First-principles data

According to HSE06, antisite Te on the Zn sublattice (Te_Zn) in Zn3BeTe4 (space group I-42m, no. 121) (Wyckoff position 2a (0, 0, 0)) has a transition level above valence band (-1/-2) of 1.57 eV and a transition level below conduction band (-1/-2) of 1.22 eV.